First-principles data

| Compound | Space group | System | Theory | Remark | Result |
|---|---|---|---|---|---|
| BiAs$_{7}$Te$_{12}$ | Pm, no. 6 | - | rVV10 | doubtful: it relaxed to a cell whose proportions differ from the given one's by over 8% | formation energy 0.0 eV/atom |
| LuVAsO | Pmma, no. 51 | - | HSE | - | calculated E$_{g}$ 1.2 eV |
| HfTi2Cr2N5 | R-3m | - | r²SCAN | not the ground state | magnetic moment 0.5 μ_B/atom |
| YAu2Cu3O6 | C2/m | - | MACE-MPA-0 (machine-learned potential) | without LO-TO splitting | highest-frequency Γ mode without LO–TO splitting 658 cm^-1 |
| C6H4ClNO | P21 | at 1.5 GPa | LDA | doubtful | electron effective mass 5.03 m₀ |
| Ge$_{3}$Si$_{4}$C$_{3}$ | R3m, no. 160 | - | r²SCAN | - | lattice parameter a 3.150 Å; cell parameter along the c axis 50.97 Å; ρ$_{calc}$ 4.167 g/cc; ⟨d$_{NN}$⟩ 2.045 Å |
| LuTiTaO$_{6}$ | P$\bar{3}$1c, no. 163 | - | GGA-PBEsol | - | electron effective mass 1.48 m₀ |
| BaCaSr$_{2}$Zn$_{2}$Bi$_{4}$ | Cm, no. 8 | +1.5% (001) biaxial strain | GGA-PBEsol | - | strain-induced change in total energy 2.456 meV per atom; mean biaxial stress (tension positive) 0.833 GPa |